When PbTiO3 perovskite ((110) film, +2% biaxial strain, space group P1, pseudocubic axes with a ≤ b, single domain, T = 0 K, constant strain) is calculated with GGA-PBEsol (remark: the same calculation in r2SCAN+rVV10 missed its lab check; the cell is polar, so this may be a frozen ferroelectric's response; r2SCAN+rVV10 missed a lab check of how strain shifts anatase's soft mode), the change in out-of-plane polarization from 0 to 1 MV/cm, for the softer sign of the field is 6.66 μC cm⁻² and the stored energy density at an out-of-plane field of 1 MV/cm in the softer direction is 3.39 J/cm³.
When a perovskite SrTiO3 supercell of 4 formula units with 1 Sr replaced by La and another 1 by Na (most stable configuration found, fully relaxed, P1 symmetry, pseudocubic a ≤ b ≤ c, clamped single-domain values at 0 K) is calculated with r2SCAN+rVV10 with PBEsol's Born charges and ε∞ (remark: this method missed its lab check; functionals disagree on how polar it is; the soft mode is very sensitive to the pseudopotentials; the cell is polar, so this may be a frozen ferroelectric's response; its symmetry isn't settled; its force constants are noisier than usual; omits the quantum motion that keeps real SrTiO3 non-polar), the induced polarization along b at 1 MV/cm for the field polarity with the larger response is 20.29 μC cm⁻² and the energy storage density at 1 MV/cm along b, in the softer direction is 5.90 J/cm³.
We ran r2SCAN+rVV10 with PBEsol's Born charges and ε∞ on CaTiO3 in the perovskite structure with 2 Na and 2 Ta substituting for Ca and Ti, respectively, per 8 f.u. (single stress-free SQS, space group P1, pseudocubic axes a ≤ b ≤ c, single-domain response at 0 K and constant strain) (remark: this method missed its lab check; the perovskite cell's tilts and polarity may come from its cation order; the cell is polar, so this may be a frozen ferroelectric's response; its force constants are noisier than usual; r2SCAN+rVV10 overestimates undoped CaTiO3's permittivity) and found that its P(1 MV/cm) − P(0) along a in the softer sense is 11.98 μC cm⁻² and its dielectric energy density under 1 MV/cm applied in the more polarizable sense along a is 4.88 J/cm³.
We ran r2SCAN+rVV10 with PBEsol's Born charges and ε∞ on SrTiO3 in the perovskite structure with 1 Na and 1 Nb substituting for Sr and Ti, respectively, per 8 f.u. (1 SQS, σ = 0, Cm, apc ≤ bpc ≤ cpc, monodomain, 0 K, clamped lattice) (remark: this method missed its lab check; seems to include a switch that may be irreversible; the cell is polar, so this may be a frozen ferroelectric's response; its force constants are noisier than usual; omits the quantum motion that keeps real SrTiO3 non-polar) and found that its P(1 MV/cm) − P(0) along c in the softer sense is 31.28 μC cm⁻² and its electrostatic energy density stored under a field of 1 MV/cm applied in the softer sense of the c axis is 8.61 J/cm³.